DFT results

1. GeNbTe$_{6}$ [Pm, #6]: DFT (r2SCAN) mass that the first step takes up as Al 1.2 %
2. monoclinic Pt$_{6}$Si$_{5}$(001) on cubic Sr$_{3}$SnO(111): r2SCAN+rVV10 work of separation 2.79 J/m², shortest distance across 2.75 Å, contact potential 2.13 eV
3. chalcopyrite BeSiAs$_{2}$: evGW0 calculated band gap 1.97 eV
4. tetragonal PrOCl(001) on top of orthorhombic Ta$_{3}$N$_{5}$(001): r2SCAN+rVV10 with HSE06 band edges (remark: 4f levels left out) valence offset (film less substrate) -3.16 eV, conduction offset (film less substrate) 0.498 eV
5. GaAs$_{0.875}$Sb$_{0.125}$–In$_{0.75}$Ga$_{0.25}$As$_{0.3125}$P$_{0.6875}$ heterointerface, (001) orientation, at the in-plane lattice constant of GaAs: HSE06 + spin-orbit coupling electron barrier from the first layer into the second -0.178 eV, hole barrier from the first layer into the second 0.338 eV, calculated first layer's gap 1.06 eV, calculated second layer's gap 1.22 eV
6. Y$_{2}$Sn [Pnma, #62]: DFT (r2SCAN) volume 28.4 Å³ per atom
7. CH on Mo0.25W0.75Se2: HSE06 with r2SCAN's spin-orbit shift calculated lower sheet's gap 1.74 eV, calculated upper sheet's gap 4.32 eV
8. cubic Na(111) on trigonal NiTe$_{2}$(0001): r2SCAN+rVV10 work of separation 1.07 J/m², shortest distance across 3.06 Å, contact potential -2.03 eV
9. tetragonal BaTiO$_{3}$(100) on tetragonal Cu$_{2}$CdSnTe$_{4}$(001): r2SCAN+rVV10 shortest distance across 1.93 Å
10. cubic NbN(100) on tetragonal AlGaAs$_{2}$(112) [zincblende (110)]: r2SCAN+rVV10 (remark: this method failed a lab check: work of separation) work of separation 1.15 J/m²
11. PtZr–a-ZrO$_{2}$ interface: DFT (r2SCAN) (remark: a learned potential made the glass; this method failed a lab check: effective work function on HfO₂) effective work function 3.82 eV
12. orthorhombic LaAsTe(001) on cubic ZnS(110): r2SCAN+rVV10 work of separation 0.618 J/m², shortest distance across 2.60 Å, interface dipole -0.514 eV
13. R-3m KTbS2(10-14) on Fd-3m Ge(110): r2SCAN+rVV10 with HSE06 band edges (remark: 4f levels left out) valence offset (film less substrate) -2.10 eV, conduction offset (film less substrate) 0.366 eV
14. cubic MgAl$_{2}$O$_{4}$(100) on top of tetragonal Ba$_{2}$ZnN$_{2}$(001): r2SCAN+rVV10 with HSE06 band edges valence offset (film less substrate) -4.39 eV, conduction offset (film less substrate) 1.70 eV
15. cubic Au(111) on rhombohedral Bi$_{2}$Te$_{2}$Se(0001), lattice match 2: r2SCAN+rVV10 shortest distance across 2.91 Å, interface dipole 0.877 eV
16. P42/mcm AgTaF6(001) on R-3c Al2O3(01-12): r2SCAN+rVV10 with HSE06 band edges valence offset (film less substrate) -1.49 eV, conduction offset (film less substrate) -4.49 eV
17. CuBe$_{2}$GaS$_{4}$ [I$\bar{4}$, #82], partner: Ag(001): DFT (r2SCAN) work of adhesion to Ag(001) by r2SCAN 0.56 J/m², wetting ratio with Ag(001) by r2SCAN 0.28
18. R-3m MgCN2(11-20) on P3221 SiO2(10-10), fit 2: r2SCAN+rVV10 work of separation 1.30 J/m², shortest distance across 1.72 Å, interface dipole -2.04 eV
19. I4/mcm V5Si3(100) on P3121 Te(10-10): r2SCAN+rVV10 shortest distance across 2.56 Å, interface dipole -0.951 eV
20. tetragonal SrO$_{2}$(001) on tetragonal SnO$_{2}$(100): r2SCAN+rVV10 work of separation 0.367 J/m², shortest distance across 2.53 Å, interface dipole -1.03 eV
21. P-4m2 Ga2AsP(100) [zincblende (110)] on R-3c AlF3(10-14): r2SCAN+rVV10 with HSE06 band edges valence offset (film less substrate) 7.02 eV, conduction offset (film less substrate) -1.97 eV
22. hexagonal Tm(10$\bar{1}$1) on hexagonal LaCu$_{2}$(10$\bar{1}$1): r2SCAN+rVV10 work of separation 2.26 J/m², shortest distance across 2.62 Å, contact potential 0.185 eV
23. cubic PbSe(110) on top of orthorhombic CaSnO$_{3}$(100): r2SCAN+rVV10 with HSE06 band edges valence offset (film less substrate) 3.12 eV, conduction offset (film less substrate) -0.775 eV
24. Pm-3m YbPd(111) on R-3c Al2O3(0001): r2SCAN+rVV10 (remark: this method failed a lab check: work of separation) work of separation 2.98 J/m²